DFT results

| Compound | Case | Functional | Remark | Result |
|---|---|---|---|---|
| amorphous MgZnO2 on Si | - | r²SCAN with hybrid band edges | a learned potential made the glass; this method failed its lab check | conduction band offset (CBO, the insulator minus the semiconductor) -0.183 eV; valence band offset (VBO, barrier for holes from the semiconductor into the insulator) 3.095 eV |
| interface between Ir(001) and SnO2-terminated BaSnO3(001) | - | r²SCAN+rVV10 | this method failed a lab check: a work of adhesion's change between two substrates | W_sep 2.33 J/m^2; Wad (capped at 2γ_metal) 2.33 J/m^2; wetting angle 110 degrees |
| diamond(100) covered by YH2 | - | r²SCAN with HSE06 band edges | this method failed its lab check | φBn 4.33 eV; φBp 0.96 eV |
| interface of LaSc0.5Al0.5O3 with KNbO3 on a (001) NaTa0.75Nb0.25O3 substrate | - | a dielectric-dependent hybrid+SOC | - | barrier height for holes going from the first layer to the second layer -0.001 eV; computed bandgap of the first layer 6.534 eV; computed bandgap of the second layer 2.997 eV |
| RbLaS2(10-14) on BaAgSb(11-20) | - | r²SCAN+rVV10 with HSE06 band edges | - | barrier height for holes going from the film to the substrate -2.36 eV; barrier height for electrons going from the substrate to the film 0.71 eV |
| Sn(110)/Cu2MgSiSe4(010) | - | r²SCAN+rVV10 with HSE06 band edges | this method failed a lab check: a barrier's change between two metals on one substrate | φBn 0.91 eV; φBp 1.20 eV |
| Ba2BiSbO6(01-12) on top of MgGeAs2(001) | - | r²SCAN+rVV10 | - | shortest nearest-neighbour distance across the interface 1.88 Å |
| P-3m1 HfTe2(0001) on C2/m In2Ge2O7(110) | - | r²SCAN+rVV10 | - | shortest nearest-neighbour distance across the interface 3.03 Å; interfacial dipole shift -0.83 eV |
| GaP(110) on AlP(110) | - | r²SCAN+rVV10 with dielectric-dependent hybrid r²SCAN band edges | this method missed its lab check | barrier height for electrons going from the substrate to the film 0.47 eV |
| Pnma YScO3(110) on P4/mmm TiAl(101) | - | r²SCAN+rVV10 | an idealized interface; this method failed its lab check | inverse interface capacitance 1/Ci (ions relaxed) 0.3 m²/F; ΔEOT (relaxed ions) 0.1 Å |
| interface of β-AlGa0.75In0.25O3 with β-Al0.5In0.25Ga1.25O3 on a (001) β-Ga2O3 substrate | - | a dielectric-dependent hybrid+SOC | - | barrier height for electrons going from the first layer to the second layer -0.348 eV; computed bandgap of the first layer 5.706 eV; computed bandgap of the second layer 5.159 eV |
| a-ZrO2 with a largely disordered LaPt metal gate, with 7 interfacial O atoms per nm² | - | DFT (r2SCAN) | a learned potential made the glass; this method failed its lab check | Φm,eff 3.770 eV |
| CoSi2(111) on top of In2Si2O7(110) | - | r²SCAN+rVV10 | - | shortest nearest-neighbour distance across the interface 1.72 Å; interfacial dipole shift 0.95 eV |
| cubic CdS(110) on top of ThNiSn(110) | - | r²SCAN+rVV10 | - | W_sep 1.58 J/m^2; shortest nearest-neighbour distance across the interface 2.31 Å; interfacial dipole shift 1.10 eV |
| LaPb3(110) on top of rhombohedral GeTe(11-20) | - | r²SCAN+rVV10 | - | shortest nearest-neighbour distance across the interface 2.79 Å; interfacial dipole shift -1.17 eV |
| As in place of Ge or Si at the interface of PtSi(110) on Si0.5Ge0.5(111) | 1.25×10¹⁴ per cm² | hybrid DFT (HSE06) | a nearly equal site gives another shift; the reference site may not be converged; a lone dopant may differ; an idealized interface; the same calculation in r2SCAN failed its lab check | interfacial segregation energy relative to bulk Si0.5Ge0.5 -0.93 eV; interfacial segregation energy relative to bulk PtSi -1.75 eV; site-energy difference ΔE (PtSi interior − Si0.5Ge0.5 interior) 0.82 eV |
| Pm-3m BaMoO3(100) on P212121 KAs(001) | - | r²SCAN+rVV10 | - | shortest nearest-neighbour distance across the interface 2.56 Å; interfacial dipole shift 2.43 eV |
| interface of ZnTe0.6875Se0.3125 with Cd0.3125Hg0.6875Se on a (001) GaSb substrate | - | HSE06+SOC | - | barrier height for electrons going from the first layer to the second layer -1.751 eV; barrier height for holes going from the first layer to the second layer 0.237 eV; computed bandgap of the first layer 1.699 eV; computed bandgap of the second layer 0.185 eV |
| BaMg2As2(10-11) on PbSe(100) | - | r²SCAN+rVV10 with HSE06 band edges | - | barrier height for holes going from the film to the substrate -0.22 eV |
| ZrSiSe(001) on top of ZnWO4(110) | - | r²SCAN+rVV10 | - | shortest nearest-neighbour distance across the interface 2.94 Å; interfacial dipole shift -0.20 eV |
| interface of PbSnO3 with Bi0.5Y0.5ScO3 on a (001) NdScO3 substrate | - | a dielectric-dependent hybrid+SOC | - | barrier height for holes going from the first layer to the second layer -0.245 eV; computed bandgap of the first layer 3.064 eV; computed bandgap of the second layer 4.202 eV |
| BaS(100) on top of SiO2(001) (P41212) | - | r²SCAN+rVV10 | - | shortest nearest-neighbour distance across the interface 2.09 Å |
| interface of ZnTe0.25Se0.75 with In0.5625Ga0.4375As0.375P0.625 on a (110) Ge substrate | - | HSE06+SOC | this method failed a lab check: barrier for electrons | barrier height for electrons going from the first layer to the second layer -0.240 eV |
| CaSi2 on Cd2SeTe(001) | - | r²SCAN with HSE06 band edges | this method failed its lab check | φBn -0.33 eV; φBp 1.42 eV |